Computed values

compound, system, functional, remark, distance from Mn to C (the 4 nearest C) [Å], stretching force constant between Mn and C (the 4 nearest C) [eV/Å²]
zincblende SiC, "manganese at the silicon position, +1 charge state with 2 unpaired e⁻", DFT (r2SCAN), -, 1.91, 10.1
diamond (C), "substitutional manganese atom, net charge -1 e", DFT (PBEsol), "from a small supercell, whose images affect the defect strongly", 1.74, 27.7